Computed values

TASK predicts that Ga2AlPSb2 (space group No. 44) has an effective mass of electrons of 0.28 m_0.
WC gives L12 Pt3In (space group No. 221) (ε_[001] = +2.4%, uniaxial) a density of states within about 0.2 eV of the Fermi energy of 0.779 states/eV per atom and a mean carrier speed at the Fermi energy of 3.796 10⁵ m/s.
DFT (PBEsol) gives AgIn (space group No. 129) (remark: doubtful) a mean carrier speed at the Fermi energy of 10.34 10⁵ m/s.
DFT (PBEsol) predicts that CaMgS2O8 (space group R-3) (remark: without LO-TO splitting) has a maximum zone-center phonon frequency (no LO-TO splitting) of 1155 cm-1.